Calculations on interstitial H near the SiO2/Si(110) interface (0.1 Å into Si from interface 2, 2 Si bonds at q = +1, 1 Si bonds at q = -1) with TASK (remark: one site in one model; shallow levels aren't counted; its depth differs with its charge) yield a stable charge with the Fermi level at the VBM of Si of 1 e and a stable charge with the Fermi level at the CBM of Si of -1 e.